Simulation summary

r²SCAN+rVV10 predicts that the neutral v_{Si} defect (next to 3 Co and 1 Ni) in NiCoHfSi3 (R3m) (24-atom supercell) has an average DOS within approximately ±0.4 eV of the Fermi level of 0.471 states/eV per atom. HSE06 predicts that the neutral v_{Al} defect in AlPt2CaGe (P4/nmm) (30-atom supercell) has an average DOS within approximately ±0.4 eV of the Fermi level of 0.428 states/eV per atom. HSE06 predicts that the Sb_{Si} defect in Cu6LaSi2 (P4/mmm) (with 12.5% antimony) has an average DOS within approximately ±0.4 eV of the Fermi level of 0.305 states/eV per atom. r2SCAN gives the Fe_{V} defect in V2TiWO8 (Cmmm) (1-in-4 replacement) an average DOS within approximately ±0.4 eV of the Fermi level of 0.328 states/eV per atom, a spin polarization P close to the Fermi level of 32.78 %, a total spin magnetic moment of the cell of 10.52 Bohr magnetons and a largest local spin magnetic moment μ_spin of 3.942 Bohr magnetons. HSE06 gives the Bi_{Si} defect in AuCa5Si2 (Fmmm) (1-in-8 replacement) (remark: doubtful: the average over energy may be far from the value at the Fermi level itself, and can even change the other way) an average DOS within approximately ±0.4 eV of the Fermi level of 0.422 states/eV per atom. r²SCAN-L gives the neutral Li_{i} defect in GaB4P5 (R3m) (30-atom supercell) an average DOS within approximately ±0.4 eV of the Fermi level of 0.141 states/eV per atom. LDA gives Y2Ir4GeSi3 (P-4m2) an average DOS within approximately ±0.4 eV of the Fermi level of 0.471 states/eV per atom. HSE06 predicts that the Sn_{In} defect in AlInPt2Mg4 (P-6m2) (1-in-4 replacement) (remark: doubtful) has an average DOS within approximately ±0.4 eV of the Fermi level of 0.218 states/eV per atom. r2SCAN gives the neutral Al_{Mg} defect (next to 1 Al, 3 Mg and 12 Zn) in AlZn8Mg3 (Cm) (36-atom supercell) an average DOS within approximately ±0.4 eV of the Fermi level of 0.278 states/eV per atom. r2SCAN predicts that the Y_{Pt} defect in fct PtCo (1-in-16 replacement) has an average DOS within approximately ±0.4 eV of the Fermi level of 0.797 states/eV per atom, a spin polarization P close to the Fermi level of -63.12 %, a total spin magnetic moment of the cell of 37.52 Bohr magnetons and a largest local spin magnetic moment μ_spin of 2.154 Bohr magnetons. HISS gives Cd substituting for Hg (9-fold site) in CsHg (P-1) (1 in 16) an average DOS within approximately ±0.4 eV of the Fermi level of 0.613 states/eV per atom. WC predicts that the Fe_{Co} defect (3-fold site) in AgCo (P-3m1) (with 25% iron) has an average DOS within approximately ±0.4 eV of the Fermi level of 0.982 states/eV per atom, a spin polarization P close to the Fermi level of -65.25 %, a total spin magnetic moment of the cell of 7.864 Bohr magnetons and a largest local spin magnetic moment μ_spin of 2.686 Bohr magnetons.